rev-vdW-DF2//r2SCAN+rVV10 predicts that atomic Cl adsorbed on bare Si(111), with adatoms and rest atoms (2×2) (θ = 0.65 nm⁻²) (remark: the same calculation in r2SCAN+rVV10 missed its lab check; the gap nearly closes, so it's sensitive to the cell and method) has a binding energy to the surface (negative if bound) of -3.87 eV and a ΔE_ads relative to ½ Cl2(g) of -2.46 eV.